First-principles data

## 4H-SiC, complex of substitutional N on the C site and substitutional F on the C site, 4H polytype, charge -1, spin 1/2, on the hexagonal site of C and the quasi-cubic site of C, about C1 symmetry, nucleus: Si with 3 C at 1.89 to 1.94 Å, 2.97 Å from the atom with the most spin
HSE results
net spin on the atom (in its Voronoi cell): 0.169 electrons
net s spin on the atom (in its PAW sphere): 0.031 electrons
net p spin on the atom (in its PAW sphere): 0.054 electrons
net d spin on the atom (in its PAW sphere): 0.003 electrons

## α-Al₂O₃, substitutional Mg on the Al site, charge 0, spin 1/2, about C1 symmetry, nucleus: Al with 6 O at 1.83 to 2.05 Å, 2.05 Å from the atom with the most spin
r²SCAN on HSE06 geometries results
remark: the isotropic part lacks core polarization
isotropic ²⁷Al hyperfine coupling a: -8.40 MHz
axial ²⁷Al hyperfine coupling b (A∥ = a + 2b): 0.56 MHz

## CF₄ on the bare rhodium (111) surface, intact molecule, surface coverage 1.01 nm^-2
r²SCAN+rVV10 results
net Bader charge on the adsorbate: -0.04 e
work function change on adsorption: -0.17 eV

## HfO₂ in No. 29, H in an interstitial position, net magnetization 0 μB (q = +1), 1 μB (q = 0)
r²SCAN results
remark: one charge is never the lowest (negative U); such energies were too low in their lab check
vertical photoionization energy (electron release from charge 0): 1.94 eV
vertical emission energy if radiative (hole capture at charge 0): 3.00 eV

## bare Cu(111), band of the bend of CH bonded to two C (mixed with the bend of CH bonded to two C and Cu; the 7th highest in wavenumber of 8 such; one mode per cell) at the reacting site after the step aniline → NHPh* + H* (aniline dissociates at a bond to H), 0.9 nm² cell
GGA-PBEsol results
remark: such values missed their lab check in r2SCAN+rVV10; the product may have lower forms
harmonic wavenumber: 782 cm-1

## Ge in place of one Co atom 3.0 Å below the Co/Si-terminated CoSi(100) surface
r²SCAN+rVV10 on rescaled rev-vdW-DF2 geometries results
remark: the same calculation in rev-vdW-DF2 missed its lab check on pure metals; the slab may have a lower magnetic state; metastable, as a structure with a displaced host atom lies over 1 eV lower
segregation energy (from the like site 4.3 Å deep, negative if this site is favored): -0.68 eV

## amorphous SiO₂ with 4.1 F atoms/nm², C atom (in CH3; bonded to 3 H, and to Si of the surface) of reacted AlMe2Cl (split into CH3AlCl (on O) and CH3 (on Si)), θ = 0.69 nm⁻²
PBEsol ΔSCF on r²SCAN+rVV10 geometries results
remark: its lab check passed, but had no case like this; one small patch, and a learned potential made the glass; the surface is metastable, as it has a lower form; other products may be lower
core-level C 1s binding energy (from the vacuum level of the adsorbate-free surface, calibrated to one measured line): 290.55 eV

## amorphous mixed oxide of indium, gallium and zinc in the atomic proportions 1:1:2, O atom (bonded to 1 In and 3 Zn; 3.09 Å from the defect) at an O vacancy holding two H (charge +2; as one H on metal and a hydroxyl; the missing O was bonded to 1 In and 3 Zn; nearest metals Zn at 2.0 Å, Zn at 2.0 Å, In at 2.1 Å, Zn at 2.4 Å and Zn at 3.6 Å)
LAK on r²SCAN geometries results
remark: such values missed their lab check; a learned potential made the glass
quadrupole coupling C_Q of ¹⁷O: 1.58 MHz

## (0001)-oriented β-Si₃N₄ with 6.0 NH₂ and 6.0 NH surface species per nm², gain peak (mostly the scissor of NH2 bonded to Si) in the infrared difference spectrum (after less before, reacting groups only, field normal to the surface, 20 cm-1 line width) of the step N-MoF5* + N2H4 → N-MoF4(NHNH2)* + HF (earlier: MoF6 binds at N-H and loses F as HF; one surface proton had also moved), cell covering 1.5 square nanometres
r²SCAN+rVV10 results
remark: such values missed their lab check in r2SCAN+rVV10; the product may have lower forms
harmonic wavenumber: 1595 cm-1

## Li–S pair (neutral atoms, isolated), lowest electronic state found, classical scattering, repulsive part of the potential, Li projectile on a stationary S target, lab-frame energy
scalar-relativistic r²SCAN results
remark: not checked against measurements
nuclear stopping cross section (at 122 eV): 49.5 eV Å²
nuclear stopping cross section (at 365 eV): 71.8 eV Å²
nuclear stopping cross section (at 1216 eV): 88.0 eV Å²
nuclear stopping cross section (at 3649 eV): 81.3 eV Å²

## antimony-doped SnO₂ (space group P42/mnm) with 6.25% of the tin substituted (1.7×10²¹ dopant atoms/cm³), periodically repeated neutral dopants, lattice constants fixed at the undoped r2SCAN values, no SOC
TASK on r²SCAN geometries results
remark: the same calculation in HSE06 missed its lab check
computed change in the band gap on doping (between the host-like band edges): -0.253 eV

## α-quartz GeO₂ in No. 152, substitutional W on the Ge site
DD-RSH-CAM results
remark: a further charge may be stable
highest stable charge: 2 e
lowest stable charge: 0.00 e

## gas-phase negative ion formation via e⁻ + NbFCl₃ → NbFCl₂ + Cl⁻
r²SCAN-D4//ωB97X-D3(BJ) results
remark: not checked against measurements
thermochemical threshold energy at 0 K: 0.62 eV

## solid Nb(C2H6Se)Cl5 (C2H6Se has SMILES C[Se]C), molecular crystal, space group Cmc21, 2 formula units per primitive cell
r²SCAN-D4//rev-vdW-DF2 results
remark: the same calculation in rev-vdW-DF2 missed its lab check on differences between like compounds
static sublimation energy (no vibrations): 85.9 kJ/mol
sublimation enthalpy at 298 K: 81.2 kJ/mol
D4 dispersion part of the static sublimation energy: 48.7 kJ/mol

## amorphous MoO3 with 4.1 OH per nm² (a model of molybdenum's native oxide), reaction Ru(EtCp)2 → C14H17Ru* + H* (by C-H scission; Ru(EtCp)2 = bis(ethylcyclopentadienyl)ruthenium), 1.46 nm² cell
HSE06-D3(BJ)//r²SCAN+rVV10 results
remark: r2SCAN+rVV10 missed its lab check on barriers; a lower path may exist; an electron probably moves on adsorption; its electronic state is in doubt; one patch of a glass that a learned potential made; the adsorbed molecule is an ion
activation barrier (from the adsorbed state): 1.61 eV

## reaction Ru(C2H5)Cp(CO)2* + O* → Ru(cyclo[CCHCHCHCH])(C2H5)(CO)2* + OH* on Ru(10-15)
optB88-vdW//rev-vdW-DF2 results
remark: the same calculation in rev-vdW-DF2 missed its lab check
activation barrier from the separately adsorbed reactants: 1.41 eV

## clean Si(100)-p(2×2) with buckled dimers, C atom (in CH3Cl2Si; bonded to 3 H and Si) of reacted SiMeCl3 (split into CH3Cl2Si (on Si) and Cl (on Si)), θ = 0.85 nm⁻²
HSE06 ΔSCF on r²SCAN+rVV10 geometries results
remark: its lab check passed, but had no case like this; other products may be lower
core-level C 1s binding energy (from the vacuum level of the adsorbate-free surface, calibrated to one measured line): 289.43 eV

## F⁻ formation by electron impact on gas-phase SnH₂F (ion-pair channel, with SnH₂⁺ left as a weakly bound complex)
PBE0-D3(BJ)//ωB97X-D3(BJ) results
remark: not checked against measurements
thermochemical threshold energy at 0 K: 8.37 eV

## wurtzite Al₀.₇₅Sc₀.₂₅N doped with 8.33% La on the cation sites, (0001) film biaxially strained by -2%, one Al₃₂Sc₁₂La₄N₄₈ SQS, P reversal in 48 f.u., lowest path found, path unconstrained
LDA results
remark: not checked against measurements
switching barrier: 60.7 meV per formula unit

## wurtzite ZnO, substitutional P on the O site, defects of charge -1 at 1×10²⁰ cm⁻³, 300 K, single-mode relaxation time approximation, no scattering by free electrons or holes
PBEsol (partly with r²SCAN force constants) + T-matrix and Boltzmann transport results
remark: the same calculation in r2SCAN missed its lab check on dopants that give free carriers; the defect's scattering is probably a little low; the change in the bonds probably reaches beyond the atoms calculated
phonon frequency (below which 50% of the heat is carried): 1.8 THz
phonon mean free path (below which 50% of the heat is carried): 110 nm

## elementary step CH₃NC* + * → CH₂NC* + H* on Ir(111)
harmonic transition-state theory on optB88-vdW//rev-vdW-DF2 results
remark: the same calculation in rev-vdW-DF2 missed its lab check on barriers
log10 of the forward rate constant in s⁻¹ (200 °C): 2.5
log10 of the forward rate constant in s⁻¹ (300 °C): 3.9
log10 of the forward rate constant in s⁻¹ (400 °C): 4.8
log10 of the backward rate constant in s⁻¹ (300 °C, per site at unit coverages): 6.2

## acac adsorbed on Al/Sc-terminated Al3Sc(111), acac: acetylacetonate
r²SCAN+rVV10//rev-vdW-DF2 results
remark: the same calculation in rev-vdW-DF2 missed its lab check
formation energy (against CH4(g), H2O(g) and H2(g)): 3.51 eV

## chlorine adatom layer on the RhAl(110) surface exposing both aluminum and rhodium, 1.01 nm² of surface per periodic cell
r²SCAN+rVV10//rev-vdW-DF2 results
remark: not checked against measurements
mean formation energy per adsorbate (8.9 per nm², against Cl2(g)): -1.99 eV
mean formation energy per adsorbate (11.9 per nm², against Cl2(g)): -1.54 eV

## amorphous oxide of In and Zn in the atomic ratio 1:3, O atom (bonded to 1 In and 3 Zn; 2.93 Å from the defect) at an O vacancy (charge 0; the missing O was bonded to 1 In and 3 Zn; nearest metals Zn at 1.7 Å, In at 1.9 Å, Zn at 2.1 Å, Zn at 2.4 Å and Zn at 3.2 Å)
LAK on r²SCAN geometries results
remark: such values missed their lab check; a learned potential made the glass; it may ionize in a larger cell
quadrupole coupling C_Q of ¹⁷O: 1.76 MHz

## alpha-AlF₃ in No. 167, Ru in an interstitial position
r²SCAN with HSE06 band edges results
remark: a lower state may be missing; less sure for a partly filled d or f shell; an unsure finite-size correction; the host's gap may be too narrow
transition level above valence band (+2/+1): 4.66 eV
transition level below conduction band (+2/+1): 5.85 eV

## CaCuIn2 in Cmcm, r2SCAN structure, axes a < c < b
r²SCAN + Boltzmann transport with a constant mean free path results
remark: not checked against measurements
transverse orbital magnetoresistance Δρ/ρ (averaged over three axes, with field times mean free path at 100 T nm): 1.5 %
transverse orbital magnetoresistance Δρ/ρ (averaged over three axes, with field times mean free path at 1000 T nm): 34 %
longitudinal orbital magnetoresistance Δρ/ρ (averaged over three axes, with field times mean free path at 100 T nm): 0.57 %
longitudinal orbital magnetoresistance Δρ/ρ (averaged over three axes, with field times mean free path at 1000 T nm): 12 %

## aqueous equilibrium [MoO2(C6H4O2)(OH)(H2O)]⁻ ⇌ [MoO3(C6H4O2)]²⁻ + H2O + H⁺, ligand, in any protonation state: catecholate
ωB97M-V/C-PCM//B3LYP-D4 with no outer waters and a literature proton hydration energy results
remark: the same calculation in ωB97M-V/SMD missed its lab check
pKa at 25 °C: 11.2

## bare TiN(100), reaction Mo(C6H6)2 → C12H11Mo* + H* (by C-H scission, on the surface's metal atoms) at a full inhibitor layer of aniline (bound by aniline → C6H6N* + ½ H2; 4.5 per nm²), less one molecule per cell,, 1.78 nm² cell, gas at 10 Pa
transition-state theory on rev-vdW-DF2//r²SCAN+rVV10 results
remark: not checked against measurements; a structure isn't fully relaxed; assumes that the H is carried off; other bonds change too; with estimated vibrations
log10 of the net rate per site in s⁻¹, ignoring competing reactions (150 °C): -4.8
log10 of the net rate per site in s⁻¹, ignoring competing reactions (250 °C): -3.9
log10 of the net rate per site in s⁻¹, ignoring competing reactions (350 °C): -3.2

## amorphous-phase InGaZnO₄, O atom (bonded to 2 In, 1 Ga and 1 Zn; 3.69 Å from the defect) at an O vacancy (charge 0; the missing O was bonded to 2 In and 1 Ga; nearest metals In at 1.4 Å, Ga at 1.7 Å, In at 2.2 Å, Ga at 3.7 Å and Ga at 3.7 Å)
LAK on r²SCAN geometries results
remark: such values missed their lab check; a learned potential made the glass
quadrupole coupling C_Q of ¹⁷O: 2.76 MHz

## rock-salt AlN co-doped with 4.17 at.% Mg and 4.17 at.% Zr (cation basis), fully relaxed Al₄₄Mg₂Zr₂N₄₈ supercell, one special quasi-random structure
GGA-PBEsol results
remark: not checked against measurements
lattice constant a: 4.090 Å

## F–Cd pair (neutral atoms, isolated), μ < 0 if Cd is δ−, lowest-energy electronic solution found
scalar-relativistic r²SCAN results
dipole moment (1.1 Å apart): -3.84 D
dipole moment (1.2 Å apart): -2.20 D
dipole moment (1.3 Å apart): -1.04 D
dipole moment (1.4 Å apart): -0.14 D
dipole moment (1.5 Å apart): 0.60 D
dipole moment (1.6 Å apart): 1.26 D

## monoclinic ZrO₂, substitutional Hg on the Zr site, lowest-energy configuration for each charge state
DD-r²SCAN results
remark: not checked against measurements
relaxation volume (charge -2, Fermi level at the valence band top): 10.2 Å³
relaxation volume (charge -2, Fermi level at the conduction band bottom): 9.6 Å³
slope of the formation energy with tensile biaxial strain in the (001) plane (charge -2, Fermi level at the valence band top): -234 meV/%
slope of the formation energy with tensile strain under uniaxial stress along [100] (charge -2, Fermi level at the valence band top): -118 meV/%